Calculated properties

Task: estimate the PBEsol result for the neutral point defect Mg(Ir) in MgIrPtZn (F4̄3m) (32-site supercell).
Answer: electronic density of states near the Fermi level (within about 0.4 eV) 0.237 states/eV per atom

Task: estimate the PBEsol result for the point defect Ga(Zn) (14-fold site) in Rh₃NiZn₄ (P4/mmm) (dopant: Ga, 6.25%).
Answer: electronic density of states near the Fermi level (within about 0.4 eV) 0.594 states/eV per atom

Q: What does PBEsol give for BaIrCu (C2/m)?
A: The electronic density of states near the Fermi level (within about 0.4 eV) is 0.520 states/eV per atom.

Task: estimate the r2SCAN+rVV10+SOC result for the neutral point defect Si(C) (site 4 of 4) in GeSiC (P1) (48-site supercell).
Answer: electronic density of states near the Fermi level (within about 0.4 eV) 0.136 states/eV per atom